Calculated properties

[r²SCAN] Be2MgS3(010) slab [Cc, No. 9]: surface formation energy = 0.65 J/m2
[r²SCAN] Ga9Ni2K(20-21) slab [P-62m, No. 189], spin polarisation off: surface formation energy = 0.75 J/m2
[r²SCAN] HgMg2F6 [P-31m, No. 162]: bulk modulus K = 86 GPa
[PET-MAD, in a cluster expansion on structures that the potential relaxed and DFT didn't] SbAsTeSe2 [R3m], pair: As Sb (remark: not scaled to DFT): ordering energy from an MLIP-based cluster expansion, scaled to DFT = 9 meV per atom
[r²SCAN] Ni5Fe [Cmmm, No. 65]: formation energy = -0.09 eV atom⁻¹
[r²SCAN] Sn2TiO6 [P-42_1m, No. 113]: bulk modulus K = 212 GPa
[r²SCAN] Mo7Ta(114) slab [Immm, No. 71]: work function φ = 4.54 eV
[r²SCAN] Mo2Sc [Fd-3m, No. 227]: ħω_p (r²SCAN) = 5.70 eV, line resistivity at 8 nm linewidth and 300 K (square cross-section, r2SCAN) = 32.7 uOhm cm, phonon-limited resistivity at 77 K from the Ziman formula (r2SCAN) = 3.81 uOhm cm, r2SCAN Drude scattering time τ at 300 K = 6.5 fs, r2SCAN relative temperature coefficient of the electron-phonon resistivity, d(ln ρ)/dT, at 300 K = 0.359 % per K, r2SCAN electrical resistivity anisotropy ratio (max/min) = 1.00
[r2SCAN+rVV10] Al2Ca5Sb6 [Pbam, No. 55]: total magnetic moment per atom = 0.00 μ_B/atom
[Boltzmann equation in PET-MAD, on a structure that the potential relaxed and DFT didn't] Mg3N2 [Ia-3], temperature: 300, grain: 50: mean phonon thermal conductivity κph at 300 K and 50 nm grain size from the Boltzmann transport equation with a machine-learned interatomic potential = 6.72 W m⁻¹ K⁻¹
[HSE06] Cd2HgS3 [Cmc2_1, No. 36]: calculated direct gap Eg^dir = 1.61 eV
[r²SCAN] TlHg3Sr4 [I4/mmm, No. 139]: bulk modulus K = 33 GPa
[derived from AMSET without the carriers' screening of phonons (r2SCAN's bands fitted to HSE06's, with spin-orbit coupling), and from the phonons' Boltzmann equation (r2SCAN)] SnCa3Se4 [R-3m, No. 166], temperature: 300: peak n-type ZT at 600 K with the lattice thermal conductivity scaled from 300 K = 0.122
[r²SCAN] AlRuCo2(331) slab [Fm-3m, No. 225]: work function φ = 4.52 eV
[HSE06+D3] AlS (aluminum monosulfide) [R3m, No. 160]: total magnetic moment per atom = 0.00 μ_B/atom
[AMSET without the carriers' screening of phonons (r2SCAN's bands fitted to HSE06's, with spin-orbit coupling)] Sr2SeS [R-3m, No. 166]: electron mobility at 600 K (AMSET) = 12 cm2/V·s, maximum n-type power factor at 600 K (AMSET) = 8.1 μW/(cm K²), Seebeck coefficient calculated with AMSET at 600 K and an electron concentration of 10¹⁹ cm⁻³ = -382 μV/K, maximum n-type thermoelectric figure of merit at 600 K for an assumed κL = 0.34, AMSET-calculated n-type mobility at 600 K along the axis with the second-highest mobility = 12 cm2/V·s, inverse electron lifetime due to polar phonons in the impurity-free crystal at 600 K = 342.1 per ps
[r²SCAN] Zn2Rh3La [P6/mmm, No. 191]: D_calc = 9.27 g/cc, energy above the lowest-energy combination of other phases = 14 meV per atom, DOS at EF = 0.50 per eV per atom
[r²SCAN] Ni2Mn [I4_1/amd, No. 141] (remark: the magnetic order is undecided): site magnetic moment (max.) = 3.56 μB, μ_0M_s = 1.65 T, absolute DOS spin polarization at EF = 35 %, magnetic energy difference ΔE = E_other − EFM (lowest-energy other order) = 2 meV per magnetic atom
[r²SCAN] AlNbTi2 [Cmcm, No. 63]: ρ(300 K) for 8 nm × 8 nm wire (r2SCAN, SOC-corrected where applicable) = 73.3 uOhm cm, Drude relaxation time at 300 K (r2SCAN, with any spin-orbit correction) = 9.3 fs, electrical resistivity due to phonon scattering at 77 K in the Ziman approximation, using r2SCAN with any correction for spin-orbit interaction = 8.32 uOhm cm, unscreened free-carrier plasma energy (r2SCAN meta-GGA, any SOC correction included) = 2.82 eV, temperature coefficient of the phonon-limited resistivity at 300 K = 0.376 % per K, resistivity along the most resistive direction divided by that along the least resistive (r²SCAN, any spin-orbit correction included) = 1.41
[r²SCAN] Cr3Hf2Si [P6_3/mmc, No. 194]: formation energy = -0.22 eV atom⁻¹
[r²SCAN] Pd2ZrP2 [P-3m1, No. 164]: ρ(300 K) for 8 nm × 8 nm wire (r2SCAN, SOC-corrected where applicable) = 30.8 uOhm cm, Drude relaxation time at 300 K (r2SCAN, with any spin-orbit correction) = 6.2 fs, electrical resistivity due to phonon scattering at 77 K in the Ziman approximation, using r2SCAN with any correction for spin-orbit interaction = 3.55 uOhm cm, unscreened free-carrier plasma energy (r2SCAN meta-GGA, any SOC correction included) = 5.78 eV, temperature coefficient of the phonon-limited resistivity at 300 K = 0.372 % per K, resistivity along the most resistive direction divided by that along the least resistive (r²SCAN, any spin-orbit correction included) = 1.19
[r²SCAN] CaGd2Te4 [P2/m]: bulk modulus K = 34 GPa
[r²SCAN] ilmenite-type MgGeO3 [R-3], temperature: 300: lattice contribution to the thermal conductivity at 300 K, maximized over direction (Boltzmann equation, r2SCAN functional) = 18.09 W m⁻¹ K⁻¹, isotopically pure average lattice thermal conductivity at 300 K (r2SCAN, BTE) = 17.40 W m⁻¹ K⁻¹, four-phonon contribution to the total scattering rate of heat-carrying phonons at 300 K (BTE, r2SCAN) = 2.9 %, phonon mean free path at 50% cumulative lattice thermal conductivity at 300 K (BTE, r2SCAN) = 66.3 nm, lattice thermal conductivity along the a axis at 300 K from the Boltzmann transport equation with r2SCAN = 18.09 W m⁻¹ K⁻¹, b-axis lattice thermal conductivity at 300 K from the Boltzmann transport equation with r2SCAN = 18.09 W m⁻¹ K⁻¹
[r2SCAN+U] CsNiAsO4 [R-3]: formation energy = -1.66 eV atom⁻¹
[r²SCAN] cubic K2LiAlF6 [Fm-3m]: D_calc = 3.15 g/cc, energy above the lowest-energy combination of other phases = -34 meV per atom, atomization energy per atom = 4.71 eV atom⁻¹ [experiment: K2LiAlF6 (high-temperature form, P3m1): density 2.996 g/cm³ (single crystal, directly measured density)]
[r²SCAN] Dy3TlTe2 [C2/m, No. 12], temperature: 300 (remark: without scattering by electrons; metallic, and in good metals electrons carry most of the heat; the lattice part leaves out scattering by electrons, so may be too high): lattice contribution to the thermal conductivity at 300 K, maximized over direction (Boltzmann equation, r2SCAN functional) = 8.15 W m⁻¹ K⁻¹, isotopically pure average lattice thermal conductivity at 300 K (r2SCAN, BTE) = 6.80 W m⁻¹ K⁻¹, lattice thermal conductivity along the a axis at 300 K from the Boltzmann transport equation with r2SCAN = 7.63 W m⁻¹ K⁻¹, b-axis lattice thermal conductivity at 300 K from the Boltzmann transport equation with r2SCAN = 5.73 W m⁻¹ K⁻¹, lattice thermal conductivity along [001] at 300 K obtained by solving the BTE with r2SCAN force constants = 7.40 W m⁻¹ K⁻¹
[r²SCAN] BaSrAuSi3 [Fmmm], (111) surface: work function φ = 2.95 eV
[HSE06] InPrRa2Te5 [Cmc2_1, No. 36] (remark: 4f levels left out): calculated VBM–CBM gap = 1.27 eV
[Meep, on r2SCAN] MnFeSi2 [P21]: photomask dense-line image contrast = 97.7 %, mask ΔBF between two pitches = 6.0 nm
[phonons alone in r2SCAN, at 300 K] CdAg8 [I4/mmm, No. 139]: r2SCAN electron mean free path at 300 K, including any spin-orbit correction = 36.0 nm, phonon-limited electrical resistivity at 300 K (r2SCAN, including any spin-orbit correction) = 2.61 uOhm cm
[r²SCAN] Li2RuO3 (lithium ruthenate) [C2/m, No. 12]: formation energy = -1.71 eV atom⁻¹
[r²SCAN] Rb2LaCl5 [Pnma]: total magnetic moment per atom = 0.00 μ_B/atom